We ran PET-OMAD-S (machine-learned potential) on the (11-20) face of In3GaPAs3 [P3m1] (film thickness 8.4 Å) and found that its γ_surf is 0.5 J/m².
When the (100) face of SrZnSb2 [I4/mmm] (film thickness 10.9 Å) is calculated with HISS (remark: doubtful: it includes the strain energy of another functional's geometry), the γ_surf is 0.6 J/m².